| Crystal | Space group | System | Method | Remark | Result | measured |
|---|---|---|---|---|---|---|
| CuMgMnPt | F-43m | - | DFT (PBEsol) | not the ground state | net spin moment 0.99 Bohr magnetons per atom | - |
| RhW<sub>5</sub> | P4/mmm | on the lattice of Cr5Rh | DFT (PBEsol) | - | DOS near E<sub>F</sub> (about ±0.2 eV) 0.616 states/eV per atom; G<sub>VRH</sub> 216.9 GPa; Hill-averaged Young's modulus 600.2 GPa; elastic tensor component C<sub>11</sub> 1079 GPa; elastic tensor component C<sub>12</sub> 727.1 GPa; elastic tensor component C<sub>13</sub> 796.4 GPa | - |
| Pd<sub>3</sub>Sc<sub>2</sub>Si<sub>4</sub>Zn | P-4m2 | - | DFT (r2SCAN) | - | mean atomic volume 15.9 A^3/atom | - |
| TaRhCoZn | F-43m | - | BLYP | - | DOS near E<sub>F</sub> (about ±0.2 eV) 0.877 states/eV per atom; Fermi-surface average of v<sub>F</sub> 2.533 10⁵ m/s; spin polarization near the Fermi level 6.03 %; largest local magnetic moment (spin contribution) 0.130 Bohr magnetons | - |
| In<sub>2</sub>MnS<sub>2</sub>Se<sub>2</sub> | C2 | spins 120° spiral | hybrid DFT (HSE06) | - | net spin moment 0.00 Bohr magnetons per atom | - |
| Br<sub>4</sub>C<sub>4</sub>S<sub>3</sub> | P-1 | +0.75% biaxial strain in the (010) plane | HSE06+D3 | - | calculated E<sub>g</sub> 2.71 eV | - |
| Mn3Pd3Pt2Ni2 | P4mm | - | DFT (LDA) | - | net spin moment 1.19 Bohr magnetons per atom | - |
| In4SnSb2Se | Ama2 | - | PET-OMAD-S (machine-learned potential) | - | G<sub>VRH</sub> 15.45 GPa; Hill-averaged Young's modulus 41.11 GPa; maximum zone-centre vibrational frequency of the computational cell 197.0 cm-1; ΔE relative to the I-42m configuration 9.399 meV atom⁻¹; Hill-averaged Poisson ratio 0.330; isotropic aggregate V<sub>P</sub> 3.308 km s⁻¹ | - |
| beta-BiI | - | - | PET-OMat-S (machine-learned potential) | doubtful: it includes the strain energy of another functional's geometry | formation enthalpy -0.36 eV/atom | formation enthalpy -13.33 kcal/mol (298 K) |
| Fe2CoB2 | P4/mbm | - | DFT (r2SCAN) | doubtful | lowest ω<sub>opt</sub>(Γ) (< 0 if imaginary) 182.2 cm-1 | - |
| GeHfRu | Pnma | +1% biaxial strain in the (100) plane, other dimensions held | DFT (r2SCAN) | - | average nearest-neighbor distance ⟨d<sub>NN</sub>⟩ 2.611 Å; shortest bond length from Ru to its first coordination sphere 2.492 Å; d<sub>max</sub> from Ru to its first coordination shell 2.553 Å | - |
| BeGeNa<sub>2</sub>P<sub>2</sub> | P3m1 | - | DFT (LDA) | - | mean atomic volume 18.7 A^3/atom | - |